DFT results

Calculations on orthorhombic SrBiCuS3 in No. 63 with HSE06 (remark: doubtful: the k-points may have missed a band edge, or a crossing of bands) yield a calculated energy band gap of 2.5 eV.